First-principles data

crystal; case; method; remark; result
Ir at one Si site 5.4 Å deep in the Si-terminated C49-TiSi2(021) slab; axes a < c < b; BEEF-vdW on rescaled rev-vdW-DF2 geometries; "the same calculation in rev-vdW-DF2 missed its lab check on pure metals; the real surface would probably be partly covered by its own adatoms"; E_sub (Ir replacing Si, solid Ir and Si as references) 0.93 eV
single Pt-for-Si substitution 5.0 Å under the mixed Si–Ti termination of TiSi(210); axes b < c < a; BEEF-vdW on rescaled rev-vdW-DF2 geometries; the same calculation in rev-vdW-DF2 missed its lab check on pure metals; E_sub (Pt replacing Si, solid Pt and Si as references) 0.65 eV
Si-terminated tetragonal MoSi2(112) surface with one Si atom at 0.5 Å depth replaced by Sc; Sc relaxes off the site; BEEF-vdW on rescaled rev-vdW-DF2 geometries; the same calculation in rev-vdW-DF2 missed its lab check on pure metals; "E_sub (Sc replacing Si, solid Sc and Si as references) -0.87 eV; seg. energy (ref. like site at depth 4.4 Å, negative favors this site) -1.77 eV"
substitutional Sn on one Al site 5.7 Å below the Al-terminated NiAl(100) surface; -; r2SCAN+rVV10 on rescaled rev-vdW-DF2 geometries; "the same calculation in rev-vdW-DF2 missed its lab check on pure metals; the clean slab may be magnetic"; impurity formation energy E_form for Sn in place of Al, relative to the elemental solids α-Sn and Al 1.80 eV